Simulation summary

PdAuSn6 in R-3 by HISS -> average volume per atom 24 Å³ per atom
MgCuAgZn6 in Cm, +0.75% biaxial strain in the (010) plane by DFT-r2SCAN -> theoretical energy band gap 0.0 eV
Cr3Fe5 in Cmmm, -2% biaxial strain in the (001) plane by MEAM (force field) -> average volume per atom 12 Å³ per atom
C8H14O6Se2 in P-1 by rVV10 (remark: without LO-TO splitting) -> highest optical phonon frequency at Γ 3058 cm^-1
Ga4As3Sb in P-43m by DFT-PBEsol -> bulk modulus B 63 GPa
LuV2 in P6/mmm by PBEsol+DMFT -> theoretical energy band gap 0.0 eV
Ca2HfTiO6 in I4/m, at 3 GPa by DFT-PBEsol (remark: doubtful) -> me* 1.04 m_e
La2S2HF in Ama2 by PET-MAD-S 1.6+D3(BJ) (machine-learned potential) -> speed of sound (shear waves, polycrystal) 2.862 km s⁻¹, elastic Debye temperature θD 358.0 K